[PBEsol] aluminium arsenate (AlAsO4) (space group No. 216) (remark: without LO-TO splitting): ω_max(Γ) = 1075 cm^-1
[HSE06] CoNi5 (space group No. 189) (remark: doubtful: the run may have ended in a false, metastable or unconverged electronic or spin state; without LO-TO splitting): ω_max(Γ) = 580 cm^-1